DFT results

Formula, Functional, Remark, Log10 of an upper bound on the high-pressure rate constant in s⁻¹ (200 °C), Log10 of an upper bound on the high-pressure rate constant in s⁻¹ (300 °C), Log10 of an upper bound on the high-pressure rate constant in s⁻¹ (400 °C)
gas-phase reaction Hf(SiMe3)(OMe)3 → Hf(OMe)3 + SiMe3, a collision-limit estimate on ωB97M-V//PBE0-D3(BJ), not checked against measurements, -9.4, -4.1, -0.5